Calculated properties

When a sheet of Janus SnSSe (space group P3m1) (1 layer) is calculated with r²SCAN+D3(BJ) (remark: doubtful), the CBM depth below vacuum is 5.1 eV.

We ran vdW-DF-C09 on a 2D slab of PtNiO₄ (space group C2/m, no. 12) (1L) and found that its ionisation energy is 7.5 eV.

When a neutral C monovacancy in HfWC (space group P3m1, no. 156) (27-atom supercell, elemental reference states) is calculated with PET-OMat-S (machine-learned potential), the ΔE_f is 2.5 eV.

When a neutral S antisite on the W site in a sheet of WS₂ (supercell size: 36 atoms) is calculated with optB88-vdW, the CBM depth below vacuum is 4.9 eV.

When the (101̄0) surface plane of MoP (space group P6₃/mmc, no. 194) (film 8.3 angstroms in thickness) is calculated with DFT (PBEsol), the work function Φ is 4.8 eV.

We ran PET-OMat-S (machine-learned potential) on ZrCo6Si4Ge2 (space group P3m1) and found that its S-wave velocity of the polycrystalline material is 3.989 km/s and its Debye characteristic temperature from elastic data is 568.8 K.

When the (010) surface plane of Cu₂PdSn (space group P2₁/m, no. 11) (film 6.6 angstroms in thickness) is calculated with DFT (r2SCAN), the work function Φ is 4.7 eV.

We ran DFT (r2SCAN) on ordered Mg₀.₆₂₅Hg₀.₃₇₅ (space group P6₃/mcm, no. 193) and found that its N(E) within ~0.4 eV of E_F is 0.281 states/eV per atom.

We ran MACE-MPA-0 (machine-learned potential) on RbKCd2Cl6 (space group P4/mmm) and found that its cell volume per atom is 29 Å³ per atom.

When the (101̄0) surface plane of NiAs-type SnCu (film 10.6 angstroms in thickness) is calculated with DFT (LDA), the mean nearest-neighbor separation is 2.538 Å, the film thickness t from the outermost nuclear positions is 8.993 Å and the shortest interatomic distance d_min is 2.464 Å.

We ran DFT (PBEsol) on Cs₂SiCl₆ (space group Fm3̄m, no. 225) and found that its cell volume per atom is 29 Å³ per atom.

We ran DFT (PBE) on the (11-20) surface of Zn2SSe (space group P3m1) (9.9 Å film) and found that its surface energy is 0.3 J m⁻².